crystal & symmetry & system & method & result & observed \\
\hline
orthorhombic VCsO2 & No. 62 & - & r2SCAN+U & calculated density 4.62 g/cm^3 & - \\
rhombohedral cobalt(III) oxyhydroxide & No. 160 & no spin & r²SCAN & calculated density 4.97 g/cm^3; E_coh per atom 4.43 eV/atom & CoO(OH) (R-3m): density 4.6 g/cm³ \\
CaGa2Se4 & Cc & - & r2SCAN+D3 & calculated density 4.65 g/cm^3; energy relative to competing phases 42 meV atom⁻¹ & CaGa2Se4 (BaIn2Se4 type, Fddd): density 4.68 g/cm³ (directly measured density) \\
orthorhombic GaMnLiAs2 & No. 59 & - & r2SCAN+rVV10 & calculated density 4.65 g/cm^3; E_coh per atom 3.23 eV/atom & - \\